With r2SCAN+rVV10, we obtain for C14H11N3O5 in P-1, no. 2 a theoretical bandgap of 2.1 eV.